First-principles data

BLYP run on wurtzite CdSe finished: calculated band gap = 0.42 eV [measured: band gap = 1.74 eV (300 K)]
vdW-DF-C09 run on TaVC in P3m1 finished: calculated band gap = 0.00 eV
PBEsol run on TiMo7 in C2/m, -2% [001] uniaxial strain finished: calculated band gap = 0.00 eV
HSEsol run on cubic perovskite CsCaCl3 in Pm-3m, (110) in-plane biaxial strain of -1.5% finished: calculated band gap = 6.55 eV